Simulation summary

[DFT-PBE] MnVF5 (C2/c): calculated Eg (direct) = 0.39 eV
[DFT-HSE06] TlGaAlF7 (thallium gallium aluminum fluoride) (C2/m): calculated Eg (direct) = 5.73 eV
[r2SCAN+U] Mn2TiRuO6 (manganese titanium ruthenium oxide) (R3): average volume per atom = 11 Å³/atom
[DFT-r2SCAN] Fe2GeO5 (I41/amd): ρ = 4.57 g/cc, decomposition energy (negative if stable) = 110 meV/atom, cohesive energy (E_coh) = 5.05 eV/atom
[DFT-r2SCAN] CsBePO4 (Pnma): formation enthalpy = -2.7 eV/atom
[r2SCAN+rVV10] Na3LaI3Br3 (R3): calculated electronic band gap = 3.5 eV
[optB86b-vdW] PbSnBr4 (lead tin bromide) (Pmn2_1): average volume per atom = 30 Å³/atom
[DFT-PBE] Li4CuAlS4 (lithium copper aluminum sulfide) (I-42m): formation enthalpy = -1.1 eV/atom